Computed values

Compound & Space group & Method & Volume [Å3/atom] \\
\hline
ScVAsSe2 & P21/m & r²SCAN+rVV10 & 22 \\
LiFeAsO4 & I212121 & r²SCAN+U & 13 \\
Au2 F3 Ta1 & C2/m, No. 12 & r2SCAN meta-GGA & 17 \\
Nb1 S6 Si1 Sn2 & P1, No. 1 & r²SCAN+rVV10 & 24 \\
Ba1 La1 Nb1 O5 & P1, No. 1 & r2SCAN meta-GGA & 15 \\
B2 Fe2 Ru1 Y1 & R-3m, No. 166 & r2SCAN meta-GGA & 12 \\
Y4As2Se3 & P63/mmc & r²SCAN+rVV10 & 27 \\
Al2 Ba1 O6 Zr1 & P-1, No. 2 & r2SCAN meta-GGA & 14 \\
tetragonal BiCoO3 & P4mm & r2SCAN meta-GGA & 13 \\
S7 Te1 & P212121, No. 19 & r²SCAN+rVV10 & 28 \\
Al1 Fe6 V1 Zr4 & P-3m1, No. 164 & DFT (PBEsol) & 14 \\
Al2 Pt1 Sc1 & P4/mmm, No. 123 & r2SCAN meta-GGA & 17 \\
N6 P3 Ti1 & C2/c, No. 15 & r²SCAN+rVV10 & 11 \\
Si3 Zr1 & Pmma, No. 51 & r2SCAN meta-GGA & 18 \\
Sc2Mn5 & P1 & r2SCAN meta-GGA & 17 \\
Ca6 Li1 Ni3 O12 & C2, No. 5 & r2SCAN meta-GGA & 11 \\